DFT results

When a sheet of VSn3SSe7 in Cm (1 layer) is calculated with rVV10, the density of states within about 0.2 eV of the Fermi level is 0.260 states/eV per atom, the spin polarisation near the Fermi level is 39.37 % and the largest spin moment on one atom is 0.785 μB.
When MnFe3Co in No. 44 is calculated with SCAN+rVV10, the density of states within about 0.2 eV of the Fermi level is 1.019 states/eV per atom, the spin polarisation near the Fermi level is -26.96 % and the largest spin moment on one atom is 2.880 μB.
We ran r2SCAN+SOC on ZrPtGe(001) in No. 62 (11.5 Å thick film) and found that its density of states within about 0.2 eV of the Fermi level is 0.452 states/eV per atom.
When HfMoSi4 in No. 123 is calculated with mBEEF, the density of states within about 0.2 eV of the Fermi level is 0.262 states/eV per atom.
When a (101)-oriented slab of Sr6Sb3O2 (≈15-Å-thick layer with the outermost O substituted by C, indices in the ordered crystal's lattice basis) is calculated with DFT-r2SCAN, the density of states within about 0.2 eV of the Fermi level is 0.792 states/eV per atom.
We ran r2SCAN+SOC on LaPt2Ga in No. 194 and found that its density of states within about 0.2 eV of the Fermi level is 0.454 states/eV per atom.
We ran r2SCAN-L on AuSnBi in No. 156 and found that its density of states within about 0.2 eV of the Fermi level is 0.479 states/eV per atom and its mean Fermi velocity is 10.55 10⁵ m/s.
When Co5Ni2(001) in No. 12 (5.4 Å thick film) is calculated with AM05, the density of states within about 0.2 eV of the Fermi level is 1.378 states/eV per atom, the spin polarisation near the Fermi level is -77.02 % and the largest spin moment on one atom is 1.959 μB.